Calculated properties

When the In impurity on the (111) surface of cubic Ir [Fm-3m] (In dopant occupying a surface Ir lattice site in the middle of the terrace, one dopant per 8.1 Å step length, non-reconstructed (332) vicinal slab, 12.5 Å terraces, close-packed B-step with a triangular microfacet) is calculated with GGA-PBEsol, the height relative to the unrelaxed terrace is 0.52 Å and the nearest In–Ir separation is 2.81 Å.